First-principles data

With HSE06, we obtain for a neutral vanadium vacancy (Vac_V) (site 1 of 4) in V6WGe in Amm2 (calculated in a cell of 32 atoms) a density of electronic states g(E) within roughly 0.4 eV on either side of the Fermi level of 0.627 states/eV per atom.
Calculations on Co substituting for Zn (site 1 of 2) in Zn3V2O8 in Cmce (1 in 6) with LDA yield a net spin magnetization integrated over the cell of 3.001 μ_B and a maximum local spin moment of 2.477 μ_B.
With WC, we obtain for a neutral H vacancy (V_H) (next to 6 Rb) in Rb3KH4 in Pm-3m (calculated in a cell of 32 atoms) a calculated largest spacing between adjacent energy levels near the Fermi level of 2.248 eV and a calculated highest occupied to lowest unoccupied eigenvalue gap of 0.024 eV.
Calculations on Nb2Sn3 (110) in Cmce (film thickness 11.2 Å) with HSE06 yield a calculated band-gap energy of 0.00 eV.